When L12 Ni3Fe (Pm-3m) is calculated with PBE, the near-Fermi-level density of states (DOS, window half-width ≈ 0.2 eV) is 0.698 states/eV per atom, the spin polarization ratio near the Fermi energy is -59.05 % and the largest on-site spin moment is 2.817 μB. In experiments on it, the ordered moment is 3.1 μB (single crystal, for Fe, 300 K, atomically ordered, neutron scattering).
When Fe2PtNi (Cmmm) (biaxially strained by -3% in the (010) plane) is calculated with PBEsol, the near-Fermi-level density of states (DOS, window half-width ≈ 0.2 eV) is 0.688 states/eV per atom, the spin polarization ratio near the Fermi energy is -27.45 %, the largest on-site spin moment is 2.612 μB, the total energy per atom referenced to zero strain is 28.45 meV/atom and the average in-plane stress (tensile positive) is -12.64 GPa.
We ran vdW-DF-C09 on YNi2Ga2C (I4/mmm) and found that its near-Fermi-level density of states (DOS, window half-width ≈ 0.2 eV) is 0.464 states/eV per atom.
We ran PBEsol on WGe2 (I4/mmm) (biaxially strained by -0.5% in the (100) plane) and found that its near-Fermi-level density of states (DOS, window half-width ≈ 0.2 eV) is 0.271 states/eV per atom, its mean Fermi velocity ⟨vF⟩ is 4.671 10⁵ m/s, its total energy per atom referenced to zero strain is 0.980 meV/atom and its average in-plane stress (tensile positive) is -1.963 GPa.
When Nb3WC2 (Cm) (+1% strain along the [001] axis, no transverse cell relaxation) is calculated with SCAN, the near-Fermi-level density of states (DOS, window half-width ≈ 0.2 eV) is 0.394 states/eV per atom.
We ran PBE on PdNi (R-3m) (-1.5% strain along the [11-20] axis, no transverse cell relaxation) and found that its near-Fermi-level density of states (DOS, window half-width ≈ 0.2 eV) is 1.613 states/eV per atom, its mean Fermi velocity ⟨vF⟩ is 2.831 10⁵ m/s, its spin polarization ratio near the Fermi energy is -77.08 %, its largest on-site spin moment is 0.796 μB, its total energy per atom referenced to zero strain is 2.839 meV/atom and its uniaxial stress σ (positive in tension) is -4.516 GPa.
We ran PBEsol on Se (Pmma) (+0.75% biaxial strain in the (010) plane) and found that its near-Fermi-level density of states (DOS, window half-width ≈ 0.2 eV) is 0.510 states/eV per atom and its average in-plane stress (tensile positive) is 0.844 GPa.
We ran PBEsol on hcp Ti and found that its near-Fermi-level density of states (DOS, window half-width ≈ 0.2 eV) is 1.065 states/eV per atom and its mean Fermi velocity ⟨vF⟩ is 2.757 10⁵ m/s.
When Ta2VCN2 (Amm2) is calculated with r2SCAN+rVV10, the near-Fermi-level density of states (DOS, window half-width ≈ 0.2 eV) is 0.182 states/eV per atom.
We ran PBEsol on Sb (Pm-3m) (remark: doubtful) and found that its near-Fermi-level density of states (DOS, window half-width ≈ 0.2 eV) is 0.493 states/eV per atom.
When In3AlAsSb3 (R3m) is calculated with PBEsol, the near-Fermi-level density of states (DOS, window half-width ≈ 0.2 eV) is 0.489 states/eV per atom.
We ran RPBE on rock-salt ZrN (Fm-3m) and found that its near-Fermi-level density of states (DOS, window half-width ≈ 0.2 eV) is 0.347 states/eV per atom and its mean Fermi velocity ⟨vF⟩ is 9.853 10⁵ m/s.